First-principles data

bare W(110) vs. amorphous Si₃N₄, NH₂ and NH densities 4.3 and 4.3 nm⁻², initial uptake of tetrakis(ethylmethylamido)hafnium after the inhibitor acetic acid (100 Pa; a layer with a one-molecule gap in each cell wherever it stays), gas-phase precursor at a pressure of 10 Pa
functional: transition-state theory on r2SCAN+rVV10 (no better than guessing on published processes)
remark: this method missed its lab check on sticking probabilities; first steps on ideal surfaces, not a film's selectivity; one patch of a glass that a learned potential made; the slab has a lower form; this approach missed its lab check on selectivity; uptake on Si3N4 may be too low; uptake on W(110) is rough
log10 of the relative uptake rate on W(110) versus Si₃N₄ at 150 °C: -14.1
log10 of the relative uptake rate on W(110) versus Si₃N₄ at 250 °C: -11.8
log10 of the relative uptake rate on W(110) versus Si₃N₄ at 350 °C: -10.2